r2SCAN+rVV10 predicts that Hf(OiPr)4 adsorbed on Ru(0001), with a quarter layer of O in hcp hollows (2×2) (coverage 0.57 per nm², intact) (remark: not checked against measurements; counts from the monomer, though the vapour can be largely dimers) has an E_ad (negative values indicate attraction to the surface) of -3.33 eV.
rev-vdW-DF2//r2SCAN+rVV10 gives pyrrolidine adsorbed on α-cristobalite SiO2(101) with 4.9 single silanols per nm² (coverage 0.61 per nm², intact) (remark: the same calculation in r2SCAN+rVV10 missed its lab check) an E_ad (negative values indicate attraction to the surface) of -0.99 eV.
RPA@PBEsol//r2SCAN+rVV10 predicts that HfCl₄ adsorbed on amorphous Si₃N₄ with 4.3 F and 4.3 NH per nm² (coverage 0.86 per nm², intact) (remark: not checked against measurements; one small patch, and a learned potential made the glass; the surface is metastable, as it has a lower form) has an E_ad (negative values indicate attraction to the surface) of -0.83 eV.
RPBE//rev-vdW-DF2 predicts that Ni(PF₃)₄ adsorbed on the Al/Ni-terminated (110) surface of NiAl precovered with Al at 12.2 nm⁻² (1.64 nm² cell) (remark: the same calculation in rev-vdW-DF2 missed its lab check on clean surfaces) has an adsorption energy, with more negative values meaning stronger binding of 0.20 eV and an adsorption energy relative to that on the clean surface (positive = destabilized) of 0.02 eV.
r2SCAN+rVV10 gives HCl on fluorinated α-Al₂O₃(0001) with a terminal F coverage of 5.1 nm⁻² and a bridging F coverage of 5.1 nm⁻² (coverage 0.73 per nm², intact) (remark: not checked against measurements) an E_ad (negative values indicate attraction to the surface) of -0.45 eV.
HSE06-D3//r2SCAN+rVV10 predicts that SiMe3(OH) adsorbed on fluorinated monoclinic HfO2(-111), with 18.3 F per nm² (coverage 0.76 per nm², intact) (remark: not checked against measurements; the surface is metastable, as it has a lower form; a bond of the surface opens) has an E_ad (negative values indicate attraction to the surface) of -1.64 eV.
CCSD(T)-corrected RPA+rSE//r2SCAN+rVV10 gives SiH₄ adsorbate on 4H-SiC(0001̄) with a complete C–H termination layer (coverage 1.02 per nm², intact) (remark: not checked against measurements) an E_ad (negative values indicate attraction to the surface) of -0.15 eV.
r2SCAN+rVV10 predicts that acetic acid adsorbed on Ge(100)-(2×1), with one Cl on each dimer atom (coverage 0.78 per nm², intact) (remark: not checked against measurements) has an E_ad (negative values indicate attraction to the surface) of -0.54 eV.
vdW-DF2 gives acetone adsorbed on W(110), with half a layer of O in threefold hollows (2×1) (coverage 0.88 per nm², intact) (remark: not checked against measurements) an E_ad (negative values indicate attraction to the surface) of -0.79 eV.
rev-vdW-DF2 gives CO₂ on an otherwise clean Mo(110) surface (coverage 0.89 per nm², intact) (remark: the same calculation in r2SCAN+rVV10 missed its lab check; at best metastable, as a reacted form is lower in r2SCAN+rVV10) an E_ad (negative values indicate attraction to the surface) of -1.56 eV.
r2SCAN+rVV10 gives benzene adsorbed on amorphous Si2N2O with 1.7 NH2, 3.4 OH and 3.4 NH per nm² (coverage 0.85 per nm², intact) (remark: not checked against measurements; one small patch, and a learned potential made the glass; the surface is metastable, as it has a lower form) an E_ad (negative values indicate attraction to the surface) of -0.49 eV.
r2SCAN+rVV10 gives InMe3 adsorbed on bare Si(100), with buckled dimers (p(2×2)) (coverage 0.85 per nm², intact) (remark: this method missed its lab check; at best metastable, as a reacted form is lower in r2SCAN+rVV10) an E_ad (negative values indicate attraction to the surface) of -0.71 eV.
RPBE-D3//r2SCAN+rVV10 predicts that ZrCl₄(ads) on Si₀.₅Ge₀.₅(100)-(2×1)-H, with two H per dimer, one on each atom (coverage 0.82 per nm², intact) (remark: not checked against measurements; one random arrangement of the alloy) has an E_ad (negative values indicate attraction to the surface) of -0.50 eV.
vdW-DF2 gives BuPO3H2 adsorbed on TiN(111), with a full layer of NH in the places of the next N (coverage 0.68 per nm², intact) (remark: not checked against measurements; an idealized termination) an E_ad (negative values indicate attraction to the surface) of -0.64 eV.
r2SCAN+rVV10 gives Cr(CO)₆ adsorbed on a bare anatase TiO₂(101) slab (coverage 0.86 per nm², intact) (remark: not checked against measurements) an E_ad (negative values indicate attraction to the surface) of -0.87 eV.
HSE06-D3//r2SCAN+rVV10 predicts that adsorption of NH₂ on bare hexagonal La₂O₃(0001) (coverage 0.83 per nm², intact) (remark: not checked against measurements) has an E_ad (negative values indicate attraction to the surface) of -0.63 eV.
RPBE//rev-vdW-DF2 predicts that CH₃CCH* on Ir(111) (remark: the same calculation in rev-vdW-DF2 missed its lab check) has an adsorption energy, with more negative values meaning stronger binding of -2.09 eV and a formation energy relative to CH₄(g) and H₂(g) of 2.88 eV.
RPBE-D3//r2SCAN+rVV10 gives NO on amorphous InGaZnO₄ with 6.9 OH/nm² (coverage 0.86 per nm², intact) (remark: not checked against measurements; one small patch, and a learned potential made the glass; the surface is metastable, as it has a lower form) an E_ad (negative values indicate attraction to the surface) of -0.27 eV.
r2SCAN+rVV10//rev-vdW-DF2 predicts that SiI₃OC(CH₃)(CHC(CH₃)(O))* on mixed Ni/Si-terminated NiSi(111) (remark: the same calculation in rev-vdW-DF2 missed its lab check; a lower, chelated state may have been missed) has an adsorption energy, with more negative values meaning stronger binding of -2.71 eV and a formation energy referenced to gas-phase CH₄, H₂O, SiH₄, HI and H₂ of 0.78 eV.
ωB97M-V//r2SCAN+rVV10 predicts that ZrCp(NMe2)3 adsorbed on bare Cu2O(111) (coverage 0.81 per nm², intact) (remark: not checked against measurements; partly dissociated, with a bond stretched by over 18%; distant slab atoms move, so it may depend on the cell's size; the surface is metastable, as it has a lower form) has an E_ad (negative values indicate attraction to the surface) of -3.36 eV.
ωB97M-V//r2SCAN+rVV10 predicts that SiCl₄ on the clean SrO-terminated tetragonal SrTiO₃(001) surface (coverage 0.83 per nm², intact) (remark: not checked against measurements; the real surface's reconstruction is left out; a bond of the surface opens) has an E_ad (negative values indicate attraction to the surface) of -3.44 eV.
rev-vdW-DF2 gives SiCl(CH₃)₃* on Cu(111) (remark: this method missed its lab check) an adsorption energy, with more negative values meaning stronger binding of -0.44 eV and a formation energy w.r.t. CH₄(g) + SiH₄(g) + HCl(g) + H₂(g) of -0.78 eV.
optB88-vdW//rev-vdW-DF2 gives N(CH₃)₃* on Pt(111) (remark: the same calculation in rev-vdW-DF2 missed its lab check) an adsorption energy, with more negative values meaning stronger binding of -1.48 eV and a formation energy relative to CH₄(g), NH₃(g) and H₂(g) of 1.14 eV.
rev-vdW-DF2 gives an adsorbed Cl atom on Si-terminated tetragonal MoSi₂(112) in the presence of preadsorbed O (12.1 atoms nm⁻²) (1.24 nm² cell) (remark: this method missed its lab check on clean surfaces; the surface itself rearranges; the layer has a lower arrangement that the search missed; may include a further rebuilding of the surface) an adsorption energy, with more negative values meaning stronger binding of -3.42 eV and an adsorption energy relative to that on the clean surface (positive = destabilized) of 0.36 eV.
rev-vdW-DF2//r2SCAN+rVV10 gives N₂O adsorbate on a clean wurtzite ZnO(101̄0) slab (coverage 0.75 per nm², intact) an E_ad (negative values indicate attraction to the surface) of -0.41 eV.